Simulation summary

Within PBEsol on rescaled r²SCAN geometries, a pair of substitutional Si and F atoms on the Cu sublattice of Cu (copper) (space group Fm-3m, cubic) (supercell of 108 sites, relaxed pair distance 4.34 Å, unrelaxed 4.37 Å, 1 shared host neighbour) (remark: the same calculation in r2SCAN missed its lab check on indium's pairs in Cu and Ag) is found to have a binding energy of the complex (positive if association is favoured) of -0.005 eV.